When monoclinic Ag2MnTeO6 (P21/c) is calculated with PBE, the volume is 11.6 Å3/atom. When tetragonal HgIBr (I41md) is calculated with r2SCAN+D4, the volume is 38.7 Å3/atom. We ran r²SCAN on tetragonal Tl2GaAlTe4 (I-42m) and found that its ρ is 6.61 g/cc, its energy above the lowest-energy combination of other phases is 1 meV/atom and its cohesive energy is 2.97 eV per atom. We ran HSE06 on Sc3Cu3Sb4 (I-43d) and found that its calculated Eg^dir is 0.64 eV.